Calculated properties

Ga3SbNAs3 (Pmm2, no. 25); PBEsol; formation energy: 0.1 eV per atom